{"formula": "MoTa4SSe9", "sg": "R3m", "case": "biaxially strained by +2.4% in the (0001) plane", "xc": "DFT-r2SCAN", "mean density of states in a window of roughly ±0.4 eV centred on E_F [states/eV per atom]": 0.536}
{"formula": "Mg4PbS3Se2", "sg": "Imm2", "xc": "DFT-r2SCAN", "average volume per atom [Å^3/atom]": 26.3}
{"formula": "Hf3Pt2NiSi3", "sg": "Imm2", "xc": "PET-OMat-S (machine-learned potential)", "average volume per atom [Å^3/atom]": 17.9}
{"formula": "In2Bi2Sb2Se9", "sg": "C2/m", "xc": "DFT (LDA)", "remark": "doubtful: it includes the strain energy of another functional's geometry", "E_form [eV per atom]": -0.39}